Task: estimate the DFT (PBEsol) result for Y$_4$BiTe$_2$S (Imma) (remark: doubtful: the cell and its end members may not have kept one structure).
Answer: energy of mixing ΔE$_{mix}$ (reference states: Y$_4$BiTe$_3$ and Y$_4$BiS$_3$, both in space group Cmmm) 87.30 meV per atom